Simulation summary

GLLB-SC gives trigonal Cd1 Hg1 S4 Zn2 (space group P3m1, no. 156) ((0001) biaxial strain, ε∥ = +3%, ε⊥ = 0) a computed band gap of 1.6 eV.

DFT (PBEsol) predicts that tetragonal B1 N3 Zn3 (space group P4/mmm, no. 123) has a computed band gap of 0.0 eV.

WC gives tetragonal O6 Sr2 Ti1 Zr1 (space group P4/mmm, no. 123) a computed band gap of 1.8 eV.

GW (G0W0@PBE) gives orthorhombic ordered Sn0.5Si0.5O2 (space group Cmmm, no. 65) (+1% [001] uniaxial strain) a computed band gap of 3.6 eV.

RPBE predicts that rhombohedral C5 Ti8 (space group R-3m, no. 166) (-1.5% [0001] uniaxial strain) has a computed band gap of 0.0 eV.

DFT (PBE) predicts that orthorhombic ordered Ta1.5Nb0.5O5 (space group Amm2, no. 38) has a computed band gap of 2.7 eV.

When unstrained SrTiO3 (cubic perovskite, Pm-3m) is measured, the band gap is 3.2 eV. DFT (PBE) gives cubic strontium titanate (+1.6% strain along the [111] axis, no transverse cell relaxation) a computed band gap of 1.8 eV.

HSE06@PBE gives trigonal Hf1 S8 Sn2 Zr1 (space group P3m1, no. 156) (+1.6% isotropic strain within the (0001) plane) a computed band gap of 1.9 eV.

DFT-LDA predicts that tetragonal Ce3 Hg1 (space group I4/mmm, no. 139) has a computed band gap of 0.0 eV.

In the lab, GaP0.75As0.25 (alloy, F-43m) shows a band gap of 2.12 eV (300 K, indirect, single-crystal epitaxial film, optical measurement). HSE06@PBE predicts that orthorhombic ordered GaP0.75As0.25 (space group Amm2, no. 38) (+0.75% [100] uniaxial strain) has a computed band gap of 2.0 eV.

Measurements on Hf0.5Ti0.5O2 (orthorhombic, Pbcn) find an optical gap of 3.42 eV (film, annealed, indirect allowed transition, XPS Hf:Ti 0.38:0.62, optical absorption). DFT (PBEsol) predicts that trigonal ordered Hf0.5Ti0.5O2 (space group P-3m1, no. 164) has a computed band gap of 3.6 eV.

HSE06 hybrid DFT predicts that AlInGa2O6 (space group P-3m1) (-0.5% biaxial strain in the (0001) plane) has a computed band gap of 3.9 eV.

HSE06 hybrid DFT gives trigonal Ge5 Si7 (space group P3m1, no. 156) a computed band gap of 1.1 eV.

optB88-vdW gives tetragonal C1 N1 Nb1 Zr1 (space group P4/mmm, no. 123) (P4/mmm-ordered, unlike-pair fraction 67%) a computed band gap of 0.0 eV.

HSE03 predicts that monoclinic Cr1 Mo1 N2 (space group Cm, no. 8) has a computed band gap of 0.0 eV.

Experimentally, In0.25Ga0.75Sb (alloy, F-43m) has a band gap of 0.5 eV (polycrystal, 300 K, electrical and optical). PBE+D3 predicts that orthorhombic ordered In0.25Ga0.75Sb (space group Amm2, no. 38) has a computed band gap of 0.0 eV.